Calculated properties

1. CaPtZn3 (Cmcm, No. 63): r2SCAN meta-GGA resistivity times mean free path along worst axis 20.0 ×10⁻¹⁶ Ω m²
2. V6Rh12Zn (R-3): r2SCAN meta-GGA resistivity times mean free path along worst axis 23.1 ×10⁻¹⁶ Ω m²
3. Rh2ZnAl (P4/mmm): r2SCAN meta-GGA resistivity times mean free path along worst axis 14.1 ×10⁻¹⁶ Ω m²
4. BaZn6Al2 (P4/mmm, No. 123): r2SCAN meta-GGA resistivity times mean free path along worst axis 31.2 ×10⁻¹⁶ Ω m²